Computed values

1. AuBr (P42/ncm, tetragonal): r2SCAN+rVV10 computed single-layer band gap 2.30 eV, computed SOC-included band gap E_g of the monolayer 2.15 eV